First-principles data

Ga5PAs2Sb2 (space group R3m), on the lattice of In5PAs2Sb2 | r2SCAN | theoretical energy gap 0.00 eV
CdHg3TeSe3 (space group Cm) | MS2 (remark: doubtful: it includes the strain energy of another functional's geometry) | mixing enthalpy with respect to I4̄2m CdHg₃Se₄ and I4̄2m CdHg₃Te₄ 4.693 meV/atom